r2SCAN+rVV10 gives an unsupported 6-cation-layer Hf0.5Zr0.5O2 (001) slab cleaved from the tetragonal P42/nmc phase (indexed on a 3.6 × 3.6 × 5.2 Å cell, Hf and Zr in alternate planes, with 2 HF taken up on each face per 26 Å² cell) (remark: not checked against measurements; the bare film is only metastable; it may have no barrier to the lower form; sensitive to the arrangement of H; only metastable) a change in ionisation energy from the bare film (from the bulk band edge, mean of both faces) of -0.19 eV.
r2SCAN+rVV10 predicts that a freestanding ZrO2 membrane with (101) faces and 8 cation layers, derived from the polar oIII polymorph (Pca2_1) (polar axis c, with 2 H2O taken up on each face and 1 × (H⁺ taken off on the positive face and H⁺ added on the negative face) per 37 Å² cell) (remark: not checked against measurements; the bare film is only metastable; sensitive to the arrangement of H) has a change in ionisation energy from the bare film (from the bulk band edge, mean of both faces) of -0.61 eV.
r2SCAN+rVV10 gives a freestanding HfO2 membrane with (010) faces and 6 cation layers, derived from the polar oIII polymorph (Pca2_1) (polar axis c, with 4 H2O taken up on each face per 26 Å² cell) (remark: not checked against measurements; the bare film is only metastable; some molecules are loosely bound and turn easily; sensitive to the arrangement of H) a change in ionisation energy from the bare film (from the bulk band edge, mean of both faces) of 0.00 eV.